According to LDA, Cu4CoPtNi2 (P4mm, tetragonal) has a D(E) averaged from about 0.2 eV below to about 0.2 eV above E_F of 1.074 states/eV per atom, a spin polarization ratio near the Fermi energy of -60.72 % and a largest local spin magnetic moment μ_spin of 1.591 μB. At the SCAN level, Mo (Fm-3m) shows a D(E) averaged from about 0.2 eV below to about 0.2 eV above E_F of 1.184 states/eV per atom and a Fermi velocity averaged over the Fermi surface of 5.634 10⁵ m/s. According to PBE, IrCo2Al (P4/mmm) has a D(E) averaged from about 0.2 eV below to about 0.2 eV above E_F of 1.193 states/eV per atom, a Fermi velocity averaged over the Fermi surface of 2.588 10⁵ m/s, a spin polarization ratio near the Fermi energy of 4.95 % and a largest local spin magnetic moment μ_spin of 0.262 μB. At the r2SCAN level, yttrium(III) phosphide (Fm-3m, cubic) shows a D(E) averaged from about 0.2 eV below to about 0.2 eV above E_F of 0.074 states/eV per atom, a Voigt–Reuss–Hill shear modulus of 64.51 GPa, a VRH Young's modulus of 156.3 GPa, a C11 of 207.9 GPa, a C12 of 31.34 GPa and a C44 of 52.18 GPa. According to PBE, V2O5 (I4/mmm) (on the lattice of Ta2O5) has a D(E) averaged from about 0.2 eV below to about 0.2 eV above E_F of 0.407 states/eV per atom. At the r2SCAN level, PtNi2 (Immm, orthorhombic) (uniaxial strain ∥ [100]: -3%) shows a D(E) averaged from about 0.2 eV below to about 0.2 eV above E_F of 1.186 states/eV per atom, a Fermi velocity averaged over the Fermi surface of 3.180 10⁵ m/s, a spin polarization ratio near the Fermi energy of -74.84 % and a largest local spin magnetic moment μ_spin of 0.814 μB. According to PBEsol, InMnF4 (P-43m, cubic) (remark: not the ground state) has a D(E) averaged from about 0.2 eV below to about 0.2 eV above E_F of 0.217 states/eV per atom, a spin polarization ratio near the Fermi energy of -48.71 % and a largest local spin magnetic moment μ_spin of 3.749 μB. According to LDA, NaTl-type LiGa (remark: doubtful) has a D(E) averaged from about 0.2 eV below to about 0.2 eV above E_F of 0.112 states/eV per atom. At the PBE+SOC level, PdCu5 (C2/m) (-0.8% biaxial strain in the (010) plane) shows a D(E) averaged from about 0.2 eV below to about 0.2 eV above E_F of 0.311 states/eV per atom. At the PBE level, Pt2NiCu (P-6m2) shows a D(E) averaged from about 0.2 eV below to about 0.2 eV above E_F of 1.380 states/eV per atom, a Fermi velocity averaged over the Fermi surface of 2.670 10⁵ m/s, a spin polarization ratio near the Fermi energy of -65.95 %, a largest local spin magnetic moment μ_spin of 0.807 μB, a direction-averaged ω_p of 5.699 eV and a basal-plane Drude plasma energy ħω_p of 6.418 eV. According to r2SCAN, Sc2Ag5Al (R-3m, rhombohedral) has a D(E) averaged from about 0.2 eV below to about 0.2 eV above E_F of 0.567 states/eV per atom. At the LDA level, Ti2RuCu (P4mm, tetragonal) shows a D(E) averaged from about 0.2 eV below to about 0.2 eV above E_F of 0.920 states/eV per atom and a Fermi velocity averaged over the Fermi surface of 2.781 10⁵ m/s.